Computed values

Crystal, Symmetry, System, Theory, Remark, Result
a 6-atom Au cluster on bare β-Si3N4(0001), -, unreacted with the surface, HSE06+D3(BJ)//r2SCAN+rVV10, "the same calculation in r2SCAN+rVV10 missed its lab check; the surface is metastable, as it has a lower form; the flat form isn't level", energy of the heaped or upright form less the flat-lying form -0.22 eV
O vacancy close to the Si(001)/HfO2 interface, -, "depth 3.2 Å in a-HfO2 from interface 2, the lower face of Si(001), with 3 Hf nearest neighbours", HSE06, one site in one model; this method missed its lab check, transition level above valence band of Si (+1/0) 1.06 eV; transition level below conduction band of Si (+1/0) 0.06 eV; transition level above valence band of amorphous HfO2 (+1/0) 3.82 eV; transition level below conduction band of amorphous HfO2 (+1/0) 1.73 eV
"hydroxylated monoclinic ZrO2(-111), with 4.5 bridging OH per nm²", -, "reaction O-H* + Ru(EtCp)2 → O-Ru(EtCp)* + EtCpH (Ru(EtCp)2 = bis(ethylcyclopentadienyl)ruthenium) at a full inhibitor layer of butanal (bound by butanal + H* → C4H9O*; 3.0 per nm²), 1.33 nm² cell, gas at 10 Pa", transition-state theory on HSE06-D3(BJ)//r2SCAN+rVV10, "not checked against measurements; from a constrained structure, not a true saddle; with estimated vibrations", log10 of the rate constant of the reaction from the adsorbed state in s⁻¹ (250 °C) -26.7
wurtzite-structure ZnO with 8.33% of its cation sites occupied by Sr, -, "σ = 0, single SQS configuration, Zn44Sr4O48", PBEsol, not checked against measurements, lattice constant a 3.289 Å; lattice constant c 5.257 Å
amorphous SiO2, -, "reaction Si-O + H2 → Si-H + H-O of one molecule with one Si-O bond, at one 1.63 Å bond picked as typical, with the attacked Si bonded to 4 O, and the leaving O to 2 Si at an angle of 142° to the bond", rev-vdW-DF2 on r2SCAN+rVV10 geometries, not checked against measurements; a learned potential made the glass, energy of the molecule beside the bond before it reacts (relative to the free gas and the empty glass) -0.13 eV
gas-phase dissociative electron attachment e⁻ + GeMeF → GeF + CH3⁻, -, -, B2GP-PLYP-D3(BJ)//ωB97X-D3(BJ), not checked against measurements, thermochemical threshold energy at 0 K 2.78 eV
bare Pnma-NiSi(010) (shortest cell edge along b), -, "surface Si atom (bonded to 4 Ni and Si, and to Cl of the adsorbate; 0.1 Å above the adsorbate-free surface's top heavy atom) beside adsorbed atomic Cl, surface concentration Γ = 0.89 nm⁻²", PBEsol ΔSCF on r2SCAN+rVV10 geometries, "its lab check passed, but had no case like this; the thin slab distorts; the surface is metastable, as it has a lower form", "core-level Si 2p3/2 binding energy (from the Fermi level, calibrated to one measured line) 100.02 eV; core-level Si 2p3/2 binding-energy shift (relative to the substrate's own line) 0.25 eV"
the gas-phase reaction In(OEt)3 + NH3 → In(NH2)(OEt)2 + EtOH, -, -, transition-state theory on ωB97M(2)//PBE0-D3(BJ), not checked against measurements; the saddle lies below the separated products; the reactants first form a complex; the barrier from the reactants' complex may be much higher, log10 of the rate per molecule in s⁻¹ under 100 Pa of the co-reactant (200 °C) 5.7; log10 of the rate per molecule in s⁻¹ under 100 Pa of the co-reactant (300 °C) 5.0; log10 of the rate per molecule in s⁻¹ under 100 Pa of the co-reactant (400 °C) 4.6
reaction Ir(EtCp)(chd)* → Ir(EtCp)* + chd* on Ir(111) precovered with 1.2 (EtCp) per nm², -, "1.61 nm² cell, chd: 1,3-cyclohexadiene", RPBE//rev-vdW-DF2, -, energy of the transition state relative to the gas-phase reactant 4.61 eV
gas-phase dissociative ionization e⁻ + InH3(NHMe2) → InH3 + HNMe2⁺ + 2 e⁻, -, -, ωB97M-V//ωB97X-D3(BJ), not checked against measurements, thermochemical threshold energy at 0 K 9.08 eV
Ni2Nb3Si, Fd-3m, geometry optimized at the r²SCAN level, r2SCAN + Boltzmann transport with a constant relaxation time, this method missed its lab check on Hall coefficients for a constant mean free path; may not be converged, ordinary weak-field Hall coefficient at 295 K (negative if electron-like) -0.832 ×10⁻¹⁰ m³/C
*MoO2I → *MoO2 + *I on Mo3Si(110) (Si-terminated), -, -, harmonic transition-state theory on r2SCAN+rVV10//rev-vdW-DF2, the same calculation in rev-vdW-DF2 missed its lab check on barriers; the saddle is mainly another motion than the bond's breaking, "log10 of the forward rate constant in s⁻¹ (200 °C) 7.8; log10 of the forward rate constant in s⁻¹ (300 °C) 8.7; log10 of the forward rate constant in s⁻¹ (400 °C) 9.4; log10 of the backward rate constant in s⁻¹ (300 °C, per site at unit coverages) 9.0"
the gas-phase ion-pair formation e⁻ + AlH(nBu) → Al(nBu)⁺ + H⁻ + e⁻, -, -, r2SCAN-D4//ωB97X-D3(BJ), not checked against measurements, thermochemical threshold energy at 0 K 8.52 eV
clean Si0.25Ge0.75(001)-(2×1) with ain-plane = a_Si (ε = −3.0%), -, "reaction SiH2Cl2(g) → SiHCl2* + H* (dissociative adsorption) at the two atoms of one dimer (bare Si and bare Si), lateral cell area of 2.36 nm²", r2SCAN+rVV10, one random arrangement of the alloy, Si-Si distance at the transition state (a bond that the reaction forms) 2.80 Å; H-Si distance at the transition state (a bond that the reaction forms) 1.66 Å; Si-H distance at the transition state (a bond that the reaction breaks) 1.63 Å; lower bound on the transition state's imaginary frequency 78 cm-1
dissociative electron attachment to gas-phase CuS yielding S⁻ and Cu, -, -, CCSD(T)//ωB97X-D3(BJ), not checked against measurements, thermochemical threshold energy at 0 K 0.85 eV
GaN(10-10) surface bearing one OH per topmost Ga and one H per topmost N plus adsorbed atomic oxygen, -, at an adsorbate coverage of 1.01 per square nanometre, ωB97M-V//r2SCAN+rVV10, not checked against measurements; a bond of the surface opens, adsorption energy (negative if bound) -2.08 eV; adsorption energy (against half a free O2 molecule) 0.60 eV